formula & system & method & remark & core-level Zn 2p binding-energy shift (relative to its element's mean in the defect-free film) [eV] \\
\hline
amorphous gallium zinc oxide with an atomic Ga:Zn ratio of 1:5 & Zn atom (neighbours O at 1.93, 2.08 and 2.09 Å; H at 1.63 and 2.19 Å; nearest metal Zn at 2.72 Å; 1.63 Å from the defect) at an O vacancy holding two H (charge 0; as two H on metals; the missing O was bonded to 4 Zn; nearest metals Zn at 2.0 Å, Zn at 2.1 Å, Zn at 2.4 Å, Zn at 2.8 Å and Zn at 2.9 Å) & r²SCAN ΔSCF & not checked against measurements; a learned potential made the glass; includes a lasting rearrangement of the glass & 0.60 \\